Calculated properties

At the r2SCAN+rVV10 level, (Gd, Ti)-codoped ZrO2 in the antipolar Pbca structure (12.5% and 6.25% cation substitution, respectively, with compensating vacancies at 3.12% of O sites) (stress-free, one quasi-random Zr26Gd4Ti2O62 cell) shows a mean Bader charge of Gd of 2.21 e, a mean Bader charge of Zr of 2.68 e, a mean Bader charge of Ti of 2.30 e and a mean Bader charge of O of -1.34 e.
According to BEEF-vdW on rescaled rev-vdW-DF2 geometries, Zn substituting for one Cu atom in the first layer of the Cu(110) surface (remark: the same calculation in rev-vdW-DF2 missed its lab check on pure metals) has a substitution energy (Zn taken from solid Zn, Cu returned to solid Cu) of -0.49 eV and a segregation energy (from the like site 3.7 Å deep, negative if this site is favored) of -0.29 eV.
According to HSE06, the Ta_i defect in monoclinic HfO2 (P2_1/c, monoclinic) (charge +2, spin 1/2, about C1 symmetry, nucleus: Hf with 7 O at 2.05 to 2.25 Å, 3.83 Å from the atom with the most spin) (remark: hardly checked against measurements for such a metal; the isotropic part lacks core polarization) has a principal ¹⁷⁷Hf hyperfine value (smallest in size) of 6.84 MHz, a principal ¹⁷⁷Hf hyperfine value (middle in size) of 7.13 MHz and a principal ¹⁷⁷Hf hyperfine value (largest in size) of 8.22 MHz.
According to r²SCAN, a Zn atom (bonded to 4 O at 1.90 to 2.01 Å) in amorphous multicomponent oxide with In, Ga and Zn cations in a mole ratio of 1:1:4 (defect-free, quenched sample 4) (remark: such values missed their lab check; a learned potential made the glass) has a quadrupole coupling C_Q of ⁶⁷Zn of -20.0 MHz and a field-gradient asymmetry η of 0.41.
At the RPBE//r2SCAN+rVV10 level, the reaction Cl* + H* → HCl(g) (recombinative desorption) at facing atoms of two dimer rows (Si-Cl and Si-H) on Si(001)-(2×1) with all other surface sites capped by H (2.36 nm² cell) (remark: not checked against measurements) shows a reaction energy (to the separated products) of 2.80 eV.
At the LAK on r2SCAN geometries level, a Ga atom (bonded to 4 O and 1 H; to 5 O without the defect; 1.94 Å from the defect) at an O vacancy holding one H (charge +1; as H on metal; the missing O was bonded to 2 Ga and 1 Zn; nearest metals Ga at 1.9 Å, Ga at 2.0 Å, Ga at 3.2 Å, Ga at 3.3 Å and Zn at 3.5 Å) in amorphous Ga-Zn-O with Ga:Zn = 5:1 (remark: such values missed their lab check; a learned potential made the glass) shows a quadrupole coupling C_Q of ⁷¹Ga of -22.7 MHz.
According to RPBE//r2SCAN+rVV10, the etch step NF3(g) → F (on 1 Pt) + NF2 (on 1 Pt) (NF3 breaking its N-F bond) on bare Pt(111) (1.07 nm² cell) (remark: not checked against measurements; its electronic state is in doubt) has an activation barrier (from the adsorbed state) of 0.33 eV, a transition-state energy (relative to the separated reactants) of 0.82 eV, a reverse barrier of 1.37 eV and an overall barrier (largest rise from any state to a later one) of 0.82 eV.
According to ωB97M-V//r2SCAN+rVV10, the reaction HfI4* → Hf vacancy + HfI4(g) at a top Hf atom (originally bonded to 6 F) on HfF4 surface with (100) orientation (1.52 nm² cell) (remark: not checked against measurements) has a desorption energy of the etch product of 2.03 eV.
According to r2SCAN with a full core hole, an O atom (of a hydroxyl; neighbours Ga at 1.99 Å (which has 4 O), In at 2.24 Å (6 O), In at 2.25 Å (6 O); H at 0.988 Å; 0.99 Å from the defect) at interstitial H (charge +1; as a hydroxyl; nearest metals In at 2.6 Å, Ga at 2.6 Å, In at 2.7 Å, Ga at 2.7 Å and Ga at 3.0 Å) in amorphous In-Ga-Zn oxide (In:Ga:Zn = 2:2:1) (1 eV broadening, energy scale calibrated to ZnO's measured peak) (remark: not checked against measurements; a learned potential made the glass) has a peak cross-section of the O K-edge absorption (1st of 2 peaks) of 1.17 Mb and a peak cross-section of the O K-edge absorption (2nd of 2 peaks) of 1.11 Mb.
According to ωB97M-V/SMD//B3LYP-D4 with 12 explicit outer waters and a learned potential's vibrations, the aqueous conversion of [Hf(NO3)(OH)3(H2O)3] (capped octahedral, singlet, ligand bound by 1 O) to [Hf(NO3)(OH)3(H2O)2] (octahedral, singlet, ligand bound by 1 O) (balanced by liquid water; ligand, in any protonation state: nitrate) (remark: not checked against measurements; unsure by about 10 kJ/mol) has a standard Gibbs energy change at 25 °C of 14.0 kJ/mol.
According to rev-vdW-DF2, an adlayer of EtCp on Ru(0001) (1.59 nm² cell) (remark: not checked against measurements) has a mean formation energy per adsorbate (0.6 per nm², against CH4(g) and H2(g)) of 4.49 eV, a mean formation energy per adsorbate (1.3 per nm², against CH4(g) and H2(g)) of 4.60 eV, a mean formation energy per adsorbate (1.9 per nm², against CH4(g) and H2(g)) of 4.67 eV, a mean formation energy per adsorbate (2.5 per nm², against CH4(g) and H2(g)) of 4.73 eV, a mean formation energy per adsorbate (3.1 per nm², against CH4(g) and H2(g)) of 5.30 eV and a mean formation energy per adsorbate (4.4 per nm², against CH4(g) and H2(g)) of 6.07 eV.
According to ωB97M-V without VV10//ωB97X-D3(BJ), gaseous GeCl3(NHtBu) (name: (tert-butylamino)trichlorogermane) has a dipole moment of 3.03 D.